First-principles data

bare, unpassivated (100) TiN, surface N atom (bonded to 5 Ti, and to C of the adsorbate; level with the adsorbate-free surface's top heavy atom) beside intact adsorbed CF2, surface coverage 0.86 nm⁻² | r2SCAN+rVV10 | smallest bonded N–Ti distance: 2.19 Å | max. N-Ti bond distance: 2.29 Å | distance from surface N to the bonded C atom of the adsorbate: 1.38 Å